Calculated properties

Formula & Space group & Case & Method & Remark & Work function Φ [eV] \\
\hline
CuAuPt2 & P63/mmc & (11-20)-oriented surface, t_film = 6.9 Å & DFT-r2SCAN & - & 4.83 \\
Rh4Ir & - & film, in (110) orientation,, film thickness ~8 Å, {210}-oriented with respect to the parent cubic axes, Pt in place of the outermost Rh & DFT-r2SCAN & - & 5.10 \\
Rh2V3Ta3 & R32 & (10-10)-oriented surface, t_film = 6.0 Å & optB88-vdW & - & 3.85 \\
Sc3Se & Cmcm & (001)-oriented surface, t_film = 12.7 Å & r2SCAN+D3(BJ)-ATM+SOC & - & 3.17 \\
SnNiPdTi & F-43m & (110)-oriented surface, t_film = 6.6 Å & DFT-HSE06 & - & 4.44 \\
Zn3Au2Rh & P4/mmm & (110)-oriented surface, t_film = 6.4 Å & DFT-PBEsol & - & 4.81 \\
AlB2 & - & (11-20) film, about 8 Å thick, with Cd for the outermost Al & DFT-r2SCAN & - & 4.34 \\
In2Zr & - & film, in (001) orientation,, thickness ≈ 14 Å, Zn substituted for the outermost In & HISS & - & 3.84 \\
Zn2Cu2Au2Pd & - & film, in (001) orientation,, ~12 Å thick, indexed on the ordered crystal's axes, outermost Au replaced by In & DFT-HSE06 & - & 4.21 \\
NiGe & P4/nmm & (001) surface, 9.6 Å film & r2SCAN+rVV10 & doubtful: the k-mesh, or the interpolation on it, may be too coarse & 4.77 \\
AmCl3 & P63/m & (0001) surface, 6.2 Å film & LDA+U & doubtful & 6.72 \\
RuAs3 & P-1 & (001)-oriented surface, t_film = 19.3 Å & N12-SX & - & 4.66 \\
Ti2ZnAl3 & Cmmm & (100) surface, 5.8 Å film & DFT-r2SCAN & - & 4.13 \\
In2Mg2Ca2Ba & R-3m & (11-20)-oriented surface, t_film = 12.7 Å & DFT-r2SCAN & - & 3.36 \\
Rh3BSn & I4/mcm & (100) surface, 11.4 Å film & DFT-r2SCAN & - & 4.31 \\
AgAuMn & I4mm & (110)-oriented surface, t_film = 7.1 Å & DFT-HSE06 & - & 4.41 \\
Rh2Pt & P-3m1 & (0001) surface, 13.2 Å film & r2SCAN+SOC & - & 5.20 \\
Y2PTe & R-3m & (11-20) surface, 6.1 Å film & DFT-r2SCAN & - & 3.22 \\
IrMnSrP2 & I-4m2 & (100)-oriented surface, t_film = 3.9 Å & DFT-PBEsol & - & 4.57 \\
NbRh3 & Pm-3m & (111) surface, 11.1 Å film & DFT-PBEsol & - & 5.07 \\
Ga2Ni2Ca & P4/nmm & (100)-oriented surface, t_film = 4.1 Å & WC & - & 2.56 \\
UReB4 & Cmmm & (010) surface, 4.6 Å film & DFT-r2SCAN & - & 3.23 \\
ZnPtSr & - & film, in (10-10) orientation,, ~12 Å thick, indexed on the ordered crystal's axes, outermost Sr replaced by La & DFT-r2SCAN & - & 2.44 \\
MoW2Nb2Ta & - & film, in (100) orientation,, ~10 Å thick, indexed on the ordered crystal's axes, outermost Mo replaced by Co & BLYP & - & 2.89 \\
Ru2LaGeSi & I4mm & (100)-oriented surface, t_film = 8.5 Å & DFT-HSE06 & - & 4.13 \\
Ir2InGa & P4/mmm & (110) surface, 8.4 Å film & DFT-PBEsol & - & 4.88 \\
In6Y & - & film, in (100) orientation,, thickness ≈ 10 Å, Ga substituted for the outermost In & DFT-r2SCAN & - & 4.06 \\
NiCo3Mn4 & I4/mmm & (100)-oriented surface, t_film = 6.0 Å & DFT-PBEsol & - & 4.78 \\
Ca3Mg4Sc & P4/mmm & (110) surface, 13.4 Å film & r2SCAN+D3(BJ) & - & 3.27 \\
PtCuSb & F-43m & (110)-oriented surface, t_film = 12.9 Å & DFT-PBEsol & - & 4.76 \\
ordered RuGe0.25Si0.75 & P4/mmm & (110)-oriented surface, t_film = 4.1 Å & DFT-r2SCAN & - & 4.76 \\
NiIr2 & I4/mmm & (101)-oriented surface, t_film = 10.4 Å & DFT-PBEsol & - & 5.03 \\